DFT results

hexagonal NaIBr2 (P6_3/mmc, no. 194) was studied in HSE06, where its theoretical widest gap near the Fermi level equals 2.200 eV and its theoretical gap between filled and empty levels equals 2.200 eV.